- Ca-Ga compound CaGa₂ (space group P6₃/mmc), neutral C interstitial (Cᵢ), 24-atom simulation cell, Ga-rich chemical potentials: PET-OMat-S (machine-learned potential) formation enthalpy 2.0 eV